Computed values

gaseous ScCl2(NEt2)
functional: PBE0-D3(BJ)
Sc-Cl distance (centre to ligand): 2.317 Å
Sc-N distance (centre to ligand): 1.947 Å
intrinsic atomic orbital charge on the central Sc: 1.29 e
Bader charge on the central Sc: 1.98 e

surface reaction CH2CH* + O* ⟶ CH2C* + OH* on the Rh(111) slab
functional: RPBE//rev-vdW-DF2
activation barrier from the separately adsorbed reactants: 1.15 eV

an O vacancy with added N near the interface of amorphous HfO2 on amorphous InGa3Zn2O8, 1.0 Å into the amorphous HfO2 from interface 1
functional: HISS
remark: one site in one model; includes a wider rearrangement of the stack; the same calculation in HSE06 missed its lab check
transition level above valence band of amorphous InGa3Zn2O8 (+4/+3): 2.68 eV
transition level above valence band of amorphous InGa3Zn2O8 (+3/-1): 3.01 eV

4H-SiC in P63mc, Mn on Si's site, 4H polytype, charge -2, spin 5/2, on the hexagonal site of Si, about C3v symmetry, nucleus: C with 3 Si at 1.81 to 1.82 Å and 1 Mn at 2.07 Å, 2.07 Å from the atom with the most spin, mean of 3 alike
functional: PBEsol on HSE06 geometries
isotropic ¹³C hyperfine coupling a: -5.21 MHz
axial ¹³C hyperfine coupling b (A∥ = a + 2b): 1.40 MHz
net spin on the atom (in its Voronoi cell): 0.082 electrons

gas-phase reaction W(NtBu)2(NMe2)2 → W(NtBu)2H(NMe2) + MeN=CH2
functional: ωB97M-V//PBE0-D3(BJ)
remark: not checked against measurements
reaction enthalpy at 298 K: 151.6 kJ/mol
Gibbs energy of reaction at 298 K and 1 bar: 100 kJ/mol
Gibbs energy of reaction at 500 K and 1 bar: 63 kJ/mol
Gibbs energy of reaction at 700 K and 1 bar: 26 kJ/mol

gaseous ReOBr⁻, doublet, anion of: bromooxorhenium
functional: PBE0-D3(BJ)//ωB97X-D3(BJ)
electronic energy of the quartet relative to the doublet: 0.18 eV

the aqueous cleavage of the Ta-N bond of TaO(OH)2-NHTaO(OH)2 (a cluster model of the oxidised surface of a nitride of Ta) by HF2⁻, 3 further explicit waters, etchant at 1 mol/L, a path on which the metal first binds the new group
functional: r²SCAN-D4/SMD//B3LYP-D4
remark: this method missed its lab check; the change with temperature is unreliable; the metal has fewer neighbors than in many solids, so may react far more easily than its film; the metal may hold too few waters; ωB97M-V's barriers on metals are below measured ones; forms with a further bridge, which can be much lower, were left out
log10 of the Eyring rate per bond in s⁻¹ (80 °C, 1 mol/L of etchant): 6.2

Cu substituting for Si at the (110) twin boundary in MnP-type NiSi, 2.94 solute atoms per nm²
functional: r2SCAN
shortest Cu-Si distance: 2.37 Å
shortest Cu-Ni distance: 2.44 Å
Bader charge of the Cu solute: 0.01 e
expansion normal to the boundary, relative to the clean one: -0.08 Å

a-GaZnO (Ga:Zn = 2:1), O vacancy holding one H (charge 0; as H on metal; the missing O was bonded to 2 Ga and 2 Zn; nearest metals Ga at 1.9 Å, Zn at 2.1 Å, Ga at 2.1 Å, Zn at 3.2 Å and Ga at 3.2 Å)
functional: r2SCAN
remark: not checked against measurements; a learned potential made the glass; this form is never the stable one in HSE06
standard deviation of the whole ESR pattern from In, Ga and H hyperfine splittings: 92.5 mT
standard deviation of the whole ESR pattern from In, Ga and H hyperfine splittings (without the nucleus that adds most): 3.9 mT
participation ratio of the spin (as a share of a cell of about 170 atoms): 0.034

InCl3 on unpassivated, bare Mo(110), coverage 0.89 per nm², reacted: split into In (on Mo) and 3 × Cl (on Mo), 3 In-Cl bonds opened
functional: rev-vdW-DF2
remark: the same calculation in r2SCAN+rVV10 missed its lab check; counts from the monomer, though the vapour can be largely dimers
reactive adsorption energy from the gas (negative if exothermic): -6.10 eV

aqueous ligand exchange [Cr(H2O)6]³⁺ + C2H6O7P2²⁻ → [Cr(C2H6O7P2)(H2O)4]⁺ + 2 H2O, ligand, in any protonation state: 1-hydroxyethane-1,1-diphosphonate
functional: ωB97M-V/SMD//B3LYP-D4 with no outer waters
remark: this method missed its lab check; the method's mean absolute error on like measurements is 8.1 log units
log10 of the binding constant at 25 °C: 26.3
standard Gibbs energy of reaction at 25 °C: -150.1 kJ/mol

Si dangling bond back-bonded to three C atoms near the Al2O3/4H-SiC(0001) interface, 0.8 Å into the 4H-SiC from interface 1, the Si face, (0001), of 4H-SiC against Al2O3, total charge 0, reaction: Si• + HF → Si-F + H
functional: HSE06
remark: one path at one site in one model; a route with other bond changes is lower; not checked against measurements
forward barrier: 1.03 eV
reverse barrier: 0.81 eV